First-principles data

melt-quenched amorphous As7Ge15Se64Te14 was studied in r2SCAN with HSE06's shift (remark: a learned potential made the glass; this method failed a lab check: Tauc gap, between like materials), where its calculated optical gap E_opt from Tauc extrapolation equals 1.36 eV.
Within r2SCAN+rVV10, melt-quenched amorphous SiAlLaOxNy (Si:Al:La = 55:32:13, O:N = 72:28) (remark: a learned potential made the glass) is found to have a dens. of 3.423 g/cc, a Young's modulus of 126 GPa, a ⟨CN_cation⟩ of 4.51, an average bond distance of 1.907 Å and a per-atom formation energy of -2.58 eV atom⁻¹.
amorphous Sn50In36Al14 oxide was studied in DFT (r2SCAN) (remark: a learned potential made the glass), where its static relative permittivity εr equals 15.3.
Within DFT (r2SCAN), a-B6Fe65Si14Y15 (remark: a learned potential made the glass) is found to have a dens. of 6.235 g/cc, an average CN of 11.6, an average bond distance of 2.683 Å and a per-atom formation energy of -0.0566 eV atom⁻¹.
Within r2SCAN with HSE06's shift, melt-quenched amorphous Ti0.59Zr0.22Bi0.19O1.905 (remark: a learned potential made the glass) is found to have a calculated optical gap E_opt from Tauc extrapolation of 3.83 eV and a refractive index at 633 nm of 2.369.
melt-quenched amorphous Ge15Sb10Se51Te24 was studied in r2SCAN with HSE06's shift (remark: a learned potential made the glass; this method failed a lab check: Tauc gap, between like materials), where its calculated optical gap E_opt from Tauc extrapolation equals 1.06 eV.
melt-quenched amorphous Hf0.92Ti0.08O2 was studied in DFT (r2SCAN) (remark: a learned potential made the glass), where its static relative permittivity εr equals 19.7.
melt-quenched amorphous Ge47Si17Te36 was studied in r2SCAN with HSE06's shift (remark: a learned potential made the glass; this method failed a lab check: Tauc gap, between like materials), where its calculated optical gap E_opt from Tauc extrapolation equals 0.519 eV.
Within DFT (r2SCAN), melt-quenched amorphous In0.59Sn0.26Si0.08Ga0.07O1.67 (remark: a learned potential made the glass) is found to have a static relative permittivity εr of 14.2.
melt-quenched amorphous As20Se51Si29 was studied in r2SCAN+rVV10 (remark: a learned potential made the glass), where its dens. equals 3.611 g/cc, its Young's modulus equals 18.1 GPa, its average CN equals 2.79, its average bond distance equals 2.343 Å and its per-atom formation energy equals -0.255 eV atom⁻¹.
Within r2SCAN+rVV10, melt-quenched amorphous Nb0.34Zr0.3Y0.2Sc0.16O1.99 (remark: a learned potential made the glass) is found to have a dens. of 5.007 g/cc, a Young's modulus of 105 GPa, a ⟨CN_cation⟩ of 6.33, an average bond distance of 2.125 Å and a per-atom formation energy of -3.43 eV atom⁻¹.
melt-quenched amorphous Sn0.4Al0.24Zr0.23In0.13O1.815 was studied in r2SCAN with HSE06's shift (remark: a learned potential made the glass), where its calculated optical gap E_opt from Tauc extrapolation equals 3.56 eV and its refractive index at 633 nm equals 1.993.
melt-quenched amorphous Al0.7Zr0.3O1.65 was studied in r2SCAN+rVV10 (remark: a learned potential made the glass), where its dens. equals 3.937 g/cc, its Young's modulus equals 140 GPa, its ⟨CN_cation⟩ equals 5.06, its average bond distance equals 1.921 Å and its per-atom formation energy equals -3.35 eV atom⁻¹.
Within r2SCAN+rVV10, amorphous Si50Ge12Se38 (remark: a learned potential made the glass) is found to have a dens. of 3.541 g/cc, a Young's modulus of 49.7 GPa, an average CN of 3.24, an average bond distance of 2.360 Å and a per-atom formation energy of -0.106 eV atom⁻¹.
amorphous Hf64Al36 oxynitride with 21% N was studied in r2SCAN with HSE06's shift (remark: a learned potential made the glass), where its calculated optical gap E_opt from Tauc extrapolation equals 4.23 eV and its refractive index at 633 nm equals 2.113.
Within DFT (r2SCAN), melt-quenched amorphous SiCaOxNy (Si:Ca = 68:32, O:N = 63:37) (remark: a learned potential made the glass) is found to have a static relative permittivity εr of 8.46.